Relaxed structures from a DFT study of the ligand transfer F* + SiCl4 → Cl* + SiFCl3, which hands Cl to a top Al atom (originally bonded to 2 O and 2 F) on amorphous Al2O3 with 7.2 F per nm²

They can include metastable forms and reference structures, such as a clean host or a free molecule. Learned potentials proposed many of the starting structures, and made any amorphous part.

A slab (Al36Cl4F8H6O53Si), relaxed in r2SCAN+rVV10 with the first 52 atoms held:
108
Lattice="10.3634 0 0 -0.0736 10.699 0 0 0 27.5" pbc="T T F"
H 0.559 4.656 6
H 9.607 0.713 6.199
H 5.632 10.403 6.731
O 0.467 5.129 6.829
O 9.748 10.666 6.761
H 9.216 6.821 7.071
O 5.081 10.394 7.52
H 5.85 3.325 7.611
H 1.074 0.032 7.696
O 8.667 6.339 7.703
O 9.895 2.857 7.856
O 7.309 9.059 7.923
O 7.394 1.112 8.008
O 5.21 2.731 8.013
O 2.407 3.369 8.13
Al 9.449 4.684 8.081
Al 1.776 5.05 8.104
O 2.843 6.349 8.106
Al 8.641 10.293 8.097
O 1.708 0.529 8.281
Al 1.059 2.227 8.485
Al 5.694 1.061 8.626
O 7.882 4.029 8.639
O 9.609 8.793 8.656
Al 8.473 2.212 8.85
Al 5.698 9.097 8.78
Al 8.071 7.672 8.858
O 3.776 9.044 9.201
Al 3.864 3.176 9.336
O 0.419 4.942 9.326
O 9.387 0.712 9.424
Al 3.141 7.388 9.432
O 4.031 1.361 9.509
O 6.329 7.542 9.528
Al 2.936 10.63 9.5
O 5.972 10.427 9.972
Al 6.879 4.149 10.114
O 0.801 2.328 10.245
O 5.134 4.168 10.174
Al 10.305 8.272 10.16
O 1.593 7.613 10.329
O 9.011 7.104 10.36
O 7.605 2.534 10.503
O 2.728 4.054 10.619
Al 0.226 0.58 10.739
O 4.096 6.629 10.674
Al 0.954 4.024 10.781
O 1.936 10.629 10.955
O 7.274 5.504 11.122
Al 5.875 6.843 11.183
O 9.971 9.604 11.252
Al 4.009 4.947 11.604
Al 5.908 10.121 11.647
Al 8.883 5.895 11.698
O 10.036 4.497 11.908
Al 1.994 7.341 12.035
Al 8.094 1.86 12.081
O 9.797 1.278 12.248
O 6.326 8.452 12.196
O 2.376 5.745 12.42
O 6.955 0.585 12.541
O 5.29 5.866 12.574
O 4.436 10.582 12.57
O 0.327 7.502 12.707
Al 2.593 10.452 12.688
Al 10.046 9.182 12.935
O 2.832 8.549 13.035
O 8.034 3.18 13.237
O 3.718 3.938 13.17
O 2.325 1.523 13.257
O 8.709 5.893 13.528
O 0.942 10.216 13.558
Al 0.57 1.245 13.669
Al 9.616 4.155 13.758
Al 5.531 0.53 13.928
Al 7.024 8.54 13.89
O 8.752 8.627 13.908
Al 2.447 4.944 14.027
O 5.484 2.275 14.102
Al 3.642 2.438 14.091
Al 5.222 5.907 14.285
Al 10.179 6.789 14.309
O 0.698 5.215 14.383
O -0.003 2.636 14.548
Al 6.928 3.139 14.639
Al 2.895 7.918 14.706
O 3.531 6.259 14.785
O 6.502 7.113 14.759
O 6.524 10.059 14.769
F 3.99 0.736 14.947
F 9.486 0.256 15.122
O 6.232 4.703 15.073
Al 7.725 5.803 15.232
F 1.194 7.722 15.159
F 2.74 3.469 15.266
O 8.652 4.255 15.461
O 7.68 1.882 15.738
F 3.721 8.896 15.731
Al 7.881 0.113 15.775
F 9.156 6.802 15.777
Al 9.295 2.698 15.985
F 7.298 6.022 17.22
F 9.955 2.403 17.457
Cl 7.878 9.837 17.628
Cl 4.489 6.106 17.978
Si 6.345 5.519 18.431
Cl 6.534 3.527 18.497
Cl 7.054 6.41 20.072
